crystal	symmetry	system	functional	result	measured
hexagonal Li1 N2 O2 V3	P63/mmc	-	the learned potential PET-OMATPES, at its own relaxed structure and not DFT's	volume from machine-learning force field relaxation without DFT refinement 8.30 Å^3/atom; formation energy (MLIP relaxation, no DFT) -1.946 eV per atom; energy above the hull after geometry optimization with a machine-learning force field alone 1 meV atom⁻¹	-
Ti2GaN	P63/mmc	-	DFT-PBE	mass density 5.68 g/cc; energy relative to competing phases -65 meV atom⁻¹; E_coh per atom 5.83 eV per atom; Fermi-level density of states 0.43 per eV per atom	density = 5.75 g/cm³ (hexagonal, from lattice parameters)
cubic In1 Rh2 Sc1	Fm-3m	-	DFT (r2SCAN)	rigidity modulus 82 GPa; Young's modulus (Y) 211 GPa	-
trigonal Fe1 Gd2 I2	P-3m1	-	r²SCAN+rVV10	atomic volume 31.3 Å^3/atom	-
hexagonal Hf5 Ni1 Sb3	P63/mcm	-	r²SCAN+rVV10	mass density 12.31 g/cc; energy relative to competing phases -1 meV atom⁻¹; E_coh per atom 5.80 eV per atom; Fermi-level density of states 0.59 per eV per atom	-
hexagonal Co1 Ga3 Nd3 Ni2	P-62m	-	DFT-PBE	energy relative to competing phases 24 meV atom⁻¹	-
rhombohedral Cr3 Fe1 Hf2	R-3m	non-spin-polarized	DFT-PBE	atomic volume 14.5 Å^3/atom	-
tetragonal I4 Mg1 Rb2	I4/mmm	-	DFT (r2SCAN)	magnetic moment per atom 0.00 μB/atom	-
RhRuO4	I41md	-	DFT (r2SCAN)	mass density 7.12 g/cc; E_coh per atom 4.95 eV per atom; Fermi-level density of states 0.414 per eV per atom	-
Ag3NbSe4	P-43m	-	r²SCAN+rVV10	magnetic moment per atom 0.00 μB/atom	-
cubic Al3 Co4 Mn1	Im-3m	-	DFT-PBE	atomic volume 11.6 Å^3/atom	-
orthorhombic C1 Cr2 Pr2 Si4	Cmmm	-	DFT-PBE	heat of formation -0.48 eV per atom	-
Cs2AgTaS4	F222	-	r²SCAN+rVV10	heat of formation -1.25 eV per atom	-
monoclinic Hf1 Lu1 O6 Ta1	C2/c	-	DFT-PBE	heat of formation -3.19 eV per atom	-
rhombohedral Ag1 Ni4 O5	R-3m	-	DFT (r2SCAN)	heat of formation -1.00 eV per atom	-
trigonal Mn1 Ni1 O6 Te1	P312	-	DFT-PBE	maximum local magnetic moment 2.31 μB; saturation magnetic polarisation Js 0.00 T; energetic preference for ferromagnetism over the lowest-lying alternative ordering -29 meV per magnetic atom	-